## BaCaV₂O₇ (C2, no. 5)
DFT (PBEsol) results
static dielectric constant: 11

## RbTlSc₂Te₄ (P-6m2, no. 187)
DFT (PBEsol) results
remark: doubtful
static dielectric constant: 20

## SrZnGe₂O₆ (R-3, no. 148)
r2SCAN+D3(BJ)-ATM results
static dielectric constant: 10

## hexagonal lanthanum oxide (P-3m1, no. 164)
DFT (PBEsol) results
static dielectric constant: 26
experiment: static permittivity 30 (approximate value)

## UBi₂O₆ (P-3m1, no. 164), +3% biaxial strain in the (0001) plane, other dimensions held
DFT (PBEsol) results
static dielectric constant: 66

## NaBeAs (P6₃/mmc, no. 194), +2% biaxial strain in the (10-10) plane, other dimensions held
r2SCAN meta-GGA results
static dielectric constant: 11

## H-type lanthanum disilicate, -1.5% uniaxial strain along [010]
r2SCAN meta-GGA results
static dielectric constant: 14

## SrCaOsH₆ (F-43m, no. 216)
DFT (PBEsol) results
static dielectric constant: 11

## KH₂PO₃Se (Cm, no. 8)
DFT (PBEsol) results
static dielectric constant: 7

## Mg₂SnS₄ (P-3m1, no. 164)
DFT (PBEsol) results
static dielectric constant: 12

## GaBr₂I (P6₃/mmc, no. 194)
DFT (PBEsol) results
remark: doubtful: it relaxed to a cell whose proportions differ from the given one's by over 8%
static dielectric constant: 15

## SrLa₂SnO₆ (R-3, no. 148)
DFT (PBEsol) results
static dielectric constant: 19

## CuAl₂PSe₂ (I-4m2, no. 119)
DFT (PBEsol) results
remark: doubtful
static dielectric constant: 10

## anatase (titanium dioxide), -1% biaxial strain in the (001) plane
DFT (PBEsol) results
static dielectric constant: 41
experiment: unstrained TiO2 (anatase, I41/amd): static permittivity 31 (average over directions)

## ordered Ga₀.₅Al₀.₅P₀.₅As₀.₅ (P3m1, no. 156), +3% biaxial strain in the (0001) plane, other dimensions held
DFT (PBEsol) results
remark: doubtful
static dielectric constant: 14

## BaLi₂GeS₄ (I-42m, no. 121)
DFT (PBEsol) results
static dielectric constant: 9